DFT results

Na4C4P3N (Fmm2); optB88-vdW; electron effective mass 1.08 m_e
Cd4SeSPo2 (I-4); r²SCAN; electron effective mass 0.04 m_e
GaLuO3 (R-3c); r2SCAN+D3(BJ)-ATM; electron effective mass 0.40 m_e
Bi3InSSeTe4 (Cm); r²SCAN; electron effective mass 0.28 m_e
GaIn2Hg3Te3I3 (P31m); HSE06+D3(BJ); electron effective mass 0.13 m_e
Ir4Sb3AsS4 (R3); DFT-LDA; electron effective mass 0.42 m_e
GaYCO (C2/m); r²SCAN (remark: doubtful); electron effective mass 0.53 m_e
AlGaSb2 (Pmn21); LAK; electron effective mass 0.17 m_e
BiSr4Cs2SbO10 (C2/m); r²SCAN; electron effective mass 0.65 m_e
MoWSSe3 (P21/m); r2SCAN+D3(BJ) (remark: doubtful); electron effective mass 0.84 m_e
Sc8Te7Se5 (P1); r²SCAN (remark: doubtful); electron effective mass 0.44 m_e
BaZn2Ge2O7 (Cmcm); r²SCAN; electron effective mass 0.38 m_e